{"formula": "Ba4NaCuO6", "sg": "C2/m", "xc": "DFT (PBEsol)", "remark": "doubtful: the cell and its end members may not have kept one structure", "mixing energy relative to Ba2NaO3 and Ba2CuO3 in the Immm structure [meV per atom]": -116.1}